[RPBE + a wind-force scattering model] elemental tantalum [Im3̄m], exchange of a solute Si atom with a neighboring Ta vacancy, jump vector (0.5, 0.5, 0.5) in fractional coordinates, jump length 2.86 Å (remark: the same calculation in r2SCAN missed its lab check; its sign is often wrong in transition metals): electron-wind coefficient K = Z*_wind ρ for current along the jump (negative for a push along the electron flow) = 106 uOhm cm
[LAK + a wind-force scattering model] elemental ruthenium [P6₃/mmc], exchange of a solute Zr atom with a neighboring Ru vacancy, jump vector (0.33, 0.67, 0.5) in fractional coordinates, jump length 2.64 Å (remark: the same calculation in r2SCAN missed its lab check; its sign is often wrong in transition metals): electron-wind coefficient K = Z*_wind ρ for current along the jump (negative for a push along the electron flow) = 90 uOhm cm
[r²SCAN + a wind-force scattering model] dinickel silicide [Pnma], vacancy-mediated Ni self-diffusion jump, Ni(4c) → Ni(4c), d = 2.56 Å, jump vector (-0.13, 0, -0.35) in units of a, b, c, nearest neighbor Si at 2.32 Å from the initial site and 2.29 Å from the final site (remark: this method missed its lab check; its sign is often wrong in transition metals): electron-wind coefficient K = Z*_wind ρ for current along the jump (negative for a push along the electron flow) = -236 uOhm cm
[PBEsol + a wind-force scattering model] Ir [Fm-3m], jump of one solute Sn atom into a neighboring Ir vacancy, 2.72 Å jump with fractional vector 0, 0.5, 0.5 (remark: the same calculation in r2SCAN missed its lab check; its sign is often wrong in transition metals): electron-wind coefficient K = Z*_wind ρ for current along the jump (negative for a push along the electron flow) = 66 uOhm cm
[RPBE + a wind-force scattering model] Mo [Im-3m], jump of one solute Re atom into a neighboring Mo vacancy, 2.73 Å jump with fractional vector 0.5, 0.5, 0.5 (remark: the same calculation in r2SCAN missed its lab check; the scattering model may not suit this case; its sign is often wrong in transition metals): electron-wind coefficient K = Z*_wind ρ for current along the jump (negative for a push along the electron flow) = 51 uOhm cm
[r²SCAN + a wind-force scattering model] ZrAl [Cmcm], vacancy-mediated Zr self-diffusion jump, jump vector (0.5, -0.18, 0.5) in fractional coordinates, jump length 3.36 Å (remark: this method missed its lab check; its sign is often wrong in transition metals): electron-wind coefficient K = Z*_wind ρ for current along the jump (negative for a push along the electron flow) = 154 uOhm cm, electromigration wind-force coefficient K, Z*_wind × ρ, with j ∥ a (negative = force in the direction of electron flow) = 227 uOhm cm, electron-wind coefficient K = Z*_wind ρ for current along b (negative for a push along the electron flow) = 34 uOhm cm, electromigration wind coefficient K, ρ × Z*_wind, with j ∥ c (negative = force in the direction of electron flow) = 211 uOhm cm
[PBEsol + a wind-force scattering model] copper [Fm3̄m], exchange of a solute Hf atom with a neighboring Cu vacancy, jump vector (0, 0.5, 0.5) in fractional coordinates, jump length 2.53 Å (remark: the same calculation in r2SCAN missed its lab check; may depend on the cell's size): electron-wind coefficient K = Z*_wind ρ for current along the jump (negative for a push along the electron flow) = -205 uOhm cm
[RPBE + a wind-force scattering model] HfSi2 [Cmcm], jump of one host Si atom into a neighboring Si vacancy, 3.41 Å jump with fractional vector -0.5, 0.2, 0, from the 4c Si site whose nearest neighbor is Si at 2.58 Å to the 4c Si site whose nearest neighbor is Si at 2.39 Å (remark: the same calculation in r2SCAN missed its lab check; its sign is often wrong in transition metals): electron-wind coefficient K = Z*_wind ρ for current along the jump (negative for a push along the electron flow) = -58 uOhm cm